Computed values

Compound  Case  Method  Remark  Result
amorphous In-Ga-Zn oxide (In:Ga:Zn = 2:1:3)  O atom (bonded to 4 Zn; to 3 Zn without the defect; 2.88 Å from the defect) at an O vacancy holding two H (charge 0; as two H on metals; the missing O was bonded to 3 In and 1 Zn; nearest metals In at 2.0 Å, In at 2.1 Å, Zn at 2.5 Å, In at 2.6 Å and Zn at 3.2 Å)  r²SCAN  such values missed their lab check; a learned potential made the glass  ¹⁷O C_Q 2.18 MHz; quadrupolar asymmetry parameter ηQ 0.48
amorphous Ga-Zn mixed oxide with a molar Ga-to-Zn ratio of 5:1  O atom (bonded to 2 Ga and 1 Zn at 1.84 to 1.97 Å), pristine structure from quench run 3  LAK on r²SCAN geometries  such values missed their lab check; a learned potential made the glass  ¹⁷O C_Q 5.28 MHz
amorphous In-Zn mixed oxide with a molar In-to-Zn ratio of 5:1  O atom (bonded to 3 In and 1 Zn; 3.48 Å from the defect) at interstitial H (charge +1; as a hydroxyl; nearest metals Zn at 2.5 Å, In at 2.6 Å, In at 2.6 Å, In at 3.0 Å and Zn at 3.2 Å)  LAK on r²SCAN geometries  such values missed their lab check; a learned potential made the glass  ¹⁷O C_Q 1.72 MHz
amorphous In-Zn mixed oxide with a molar In-to-Zn ratio of 1:1  O atom (neighbours Zn at 1.93 Å (which has 4 O), In at 2.16 Å (6 O), In at 2.21 Å (5 O), In at 2.23 Å (5 O); 2.73 Å from the defect) at an O vacancy holding one H (charge +1; as H on metal; the missing O was bonded to 2 In and 2 Zn; nearest metals Zn at 1.9 Å, In at 2.1 Å, Zn at 2.6 Å, In at 3.0 Å and In at 3.6 Å)  r²SCAN  such values missed their lab check; a learned potential made the glass  ¹⁷O C_Q -1.55 MHz; quadrupolar asymmetry parameter ηQ 0.67
amorphous 1:3:2 indium-gallium-zinc oxide  O atom (bonded to 2 Ga and 1 Zn; 3.40 Å from the defect) at interstitial H (charge +1; as a hydroxyl; nearest metals Zn at 2.4 Å, In at 2.5 Å, Zn at 2.6 Å, Ga at 2.8 Å and Zn at 3.5 Å)  LAK on r²SCAN geometries  such values missed their lab check; a learned potential made the glass  ¹⁷O C_Q 4.79 MHz
amorphous In-Ga mixed oxide with a molar In-to-Ga ratio of 2:1  O atom (bonded to 3 In and 1 Ga; 2.79 Å from the defect) at an O vacancy with one H 2.8 Å away (charge -1; as H on metal; the missing O was bonded to 2 In and 2 Ga; the metals nearest to the vacant site are In at 1.8 Å, Ga at 1.9 Å, In at 2.2 Å, Ga at 2.5 Å and Ga at 3.6 Å)  LAK on r²SCAN geometries  such values missed their lab check; a learned potential made the glass; metals trap two of the electrons, and in HSE06 such forms are almost never as stable as charge +1; includes a lasting rearrangement of the glass  ¹⁷O C_Q -2.44 MHz
amorphous Ga-Zn mixed oxide with a molar Ga-to-Zn ratio of 2:1  O atom (bonded to 2 Ga and 1 Zn; to 2 Ga without the defect; 2.66 Å from the defect) at interstitial H (charge -1; as H on metal; nearest metals Zn at 1.6 Å, Ga at 1.8 Å, Ga at 2.9 Å, Zn at 3.1 Å and Zn at 3.2 Å)  LAK on r²SCAN geometries  such values missed their lab check; a learned potential made the glass; usually not the lowest form at this charge  ¹⁷O C_Q -4.64 MHz
amorphous In-Ga mixed oxide with a molar In-to-Ga ratio of 1:2  O atom (bonded to 4 In at 2.12 to 2.23 Å), pristine structure from quench run 4  r²SCAN with semicore states  such values missed their lab check; a learned potential made the glass  ¹⁷O C_Q 2.13 MHz
In2O3 in the amorphous state  O atom (bonded to 4 In; 2.83 Å from the defect) at an O vacancy holding two H (charge +2; as one H on metal and a hydroxyl; the missing O was bonded to 4 In; nearest metals In at 2.0 Å, In at 2.3 Å, In at 2.4 Å, In at 2.9 Å and In at 4.0 Å)  r²SCAN  such values missed their lab check; a learned potential made the glass  ¹⁷O C_Q -2.23 MHz; quadrupolar asymmetry parameter ηQ 0.30
InGaZnO4 in the amorphous state  O atom (bonded to 3 Ga; 3.98 Å from the defect) at an O vacancy with one H 2.7 Å away (charge -1; as H on metal; the missing O was bonded to 1 In and 2 Zn; the metals nearest to the vacant site are Zn at 1.2 Å, Zn at 1.8 Å, In at 2.3 Å, Ga at 2.9 Å and Ga at 2.9 Å)  r²SCAN  such values missed their lab check; a learned potential made the glass; metals trap two of the electrons, and in HSE06 such forms are almost never as stable as charge +1  ¹⁷O C_Q 4.87 MHz; quadrupolar asymmetry parameter ηQ 0.35
amorphous Ga-Zn mixed oxide with a molar Ga-to-Zn ratio of 1:2  O atom (bonded to 1 Ga and 2 Zn; 3.53 Å from the defect) at interstitial H (charge -1; as a hydroxyl; nearest metals Ga at 2.4 Å, Zn at 2.5 Å, Zn at 2.5 Å, Zn at 2.7 Å and Zn at 2.7 Å)  r²SCAN  such values missed their lab check; a learned potential made the glass; metals trap two of the electrons, and in HSE06 such forms are almost never as stable as charge +1; includes a lasting rearrangement of the glass  ¹⁷O C_Q 4.02 MHz; quadrupolar asymmetry parameter ηQ 0.24
amorphous In-Ga-Zn oxide (In:Ga:Zn = 3:1:1)  O atom (bonded to 2 In and 2 Zn; 2.57 Å from the defect) at an O vacancy with one H 2.1 Å away (charge -1; as H on metal; the missing O was bonded to 1 In and 3 Zn; the metals nearest to the vacant site are Zn at 1.6 Å, Zn at 1.9 Å, In at 2.0 Å, Zn at 2.7 Å and Zn at 3.3 Å)  HSE06 on r²SCAN geometries  such values missed their lab check; a learned potential made the glass; it may ionize in a larger cell; metals trap two of the electrons, and in HSE06 such forms are almost never as stable as charge +1  ¹⁷O C_Q 5.14 MHz